According to DD-RSH-CAM with spin-orbit coupling, BaZnPO4F (space group P21/c, #14) has a computed bandgap difference (lowest direct − fundamental, DD-RSH-CAM) of 0.00 eV.
At the DD-RSH-CAM with spin-orbit coupling level, SiAs2Te4 (space group P42/m, #84) shows a computed bandgap difference (lowest direct − fundamental, DD-RSH-CAM) of 0.10 eV.
At the DD-RSH-CAM with spin-orbit coupling level, PtPbTeO6 (space group P-31c, #163) shows a computed bandgap difference (lowest direct − fundamental, DD-RSH-CAM) of 0.13 eV.
According to DD-RSH-CAM with spin-orbit coupling, AlBiO3 (space group Pmc21, #26) has a computed bandgap difference (lowest direct − fundamental, DD-RSH-CAM) of 0.46 eV.
At the DD-RSH-CAM with spin-orbit coupling level, AgSr4LiAs2Te2 (space group Pmmn, #59) shows a computed bandgap difference (lowest direct − fundamental, DD-RSH-CAM) of 0.02 eV.
At the DD-RSH-CAM with spin-orbit coupling level, chalcopyrite AlGaAs2 shows a computed bandgap difference (lowest direct − fundamental, DD-RSH-CAM) of 0.00 eV.
According to DD-RSH-CAM with spin-orbit coupling, AlGaO3 (space group R3c, #161) has a computed bandgap difference (lowest direct − fundamental, DD-RSH-CAM) of 0.07 eV.
According to DD-RSH-CAM with spin-orbit coupling, Mg2CaSe3 (space group P-3m1, #164) has a computed bandgap difference (lowest direct − fundamental, DD-RSH-CAM) of 0.30 eV.